Calculated properties

We ran DFT-r2SCAN on tetragonal Ag2InAlSe4 (#82) and found that its bulk elastic modulus is 54 GPa.
When rhombohedral LiSb2Te4 (#166) is calculated with r2SCAN+rVV10, the total magnetic moment per atom is 0.00 Bohr magnetons per atom.
When hexagonal NdAgHg (#187) is calculated with r2SCAN+rVV10 (remark: 4f moments left out; the magnetic order is undecided), the total magnetic moment per atom is 0.02 Bohr magnetons per atom.
We ran r2SCANh on Ba2CdTeO6 (R-3) and found that its ε∞ is 3.90, its lowest optical phonon frequency at Γ is 25 cm-1 and its maximum zone-center phonon frequency with LO-TO splitting is 751 cm-1.